DFT-HSE06 predicts that Pt substituting for Co (next to 4 Al, 4 Co and 4 Ta) in Ta2Co3Al3 (space group P-4m2) (1 in 12) (remark: doubtful: the cell isn't fully relaxed) has a substitution energy of -1.02 eV.